Calculated properties

ordered ScTe₀.₅Se₀.₅ (space group P4/mmm) by LDA (remark: doubtful: it includes the strain energy of another functional's geometry) -> ΔE_mix vs. Fm3̄m ScSe and Fm3̄m ScTe 64.18 meV per atom